formula, space group, functional, ionisation energy by HSE06 [eV], electron affinity by HSE06 at the most stable face [eV]
PbYCuS₃(001) surface, No. 62, "HSE06, as a correction to r2SCAN+rVV10", 4.62, 2.13